With r²SCAN, we obtain for La17Al4Ge9N33 in F-43m, cubic a B/G ratio of 2.36, a speed of longitudinal sound waves of 5.86 km/s, a S-wave velocity V_S of 3.05 km/s, a mean sound speed of 3.41 km/s, a θ_D of 410 K and a minimum lattice thermal conductivity κ_min of 1.1 W/mK.
Calculations on C16H8Cl2N2O2S2 in P-1, triclinic with r2SCAN+rVV10 yield an electron effective mass at 3° from the a axis of 1.2 m_e, an effective electron mass at 5° to the b* axis of 2.3 m_e and a m_e* at 3° from the ab-plane normal of 22 m_e.
Calculations on ZnIn5 in C2/m, monoclinic with r²SCAN yield an absorptive part of the interband relative permittivity at 0.5 eV of 109, an absorptive part of the interband relative permittivity at 0.75 eV of 57, an absorptive part of the interband relative permittivity at 1 eV of 45, an absorptive part of the interband relative permittivity at 1.25 eV of 31, an absorptive part of the interband relative permittivity at 1.5 eV of 23 and an absorptive part of the interband relative permittivity at 2 eV of 14.
With r²SCAN, we obtain for YZr3Ru4 in R-3m a theoretical energy band gap of 0.00 eV.
Calculations on falottaite (MnC2O4·3H2O) with r2SCAN+U+rVV10 shifted to the HSE06 gap yield a photon energy hν at the 1 per micron onset of direct absorption of 4.32 eV, a theoretical optical absorption onset relative to E_g of 0.05 eV, a photon energy hν at the 10 per micron onset of direct absorption of 5.85 eV, a direct optical absorption coefficient α at λ = 589 nm of 0.00 per μm and a maximum theoretical PV efficiency for a 0.5-micrometer-thick absorber (direct absorption only) of 0.0 %.
Calculations on NaIrF6 in C2/m, monoclinic with r²SCAN yield a volume of 16.0 Å^3/atom.
With r2SCAN+U shifted to the HSE06 gap, we obtain for Sr2ScWO6 in R-3 a long-wavelength limit of the optical refractive index n_∞ of 2.29, an ion-clamped dielectric constant of 5.23, a n at 589 nm of 1.94, a Δn (long-wavelength limit) of 0.051, a birefringence Δn at 589 nm of 0.187 and a photon energy hν at the 1 per micron onset of direct absorption of 1.37 eV.
With r²SCAN, we obtain for the 119Sn Mössbauer spectrum of Ca2FeSn2 in C2/m, monoclinic a mean IS (vs. CaSnO3 or SnO2) of 1.87 mm/s.